First-principles data

| compound | space group | theory | density of states within about 0.2 eV of the Fermi energy [states/eV per atom] | spin polarization near the Fermi level [%] | maximum spin magnetic moment on a single atom [μB] |
|---|---|---|---|---|---|
| cubic SrCaRuTaO₆ | F4̄3m, no. 216 | LDA | 0.420 | -14.44 | 0.301 |